{"compound": "Li₂CrHO₂", "space_group": "Immm", "method": "r²SCAN", "volume [Å^3/atom]": 8.2}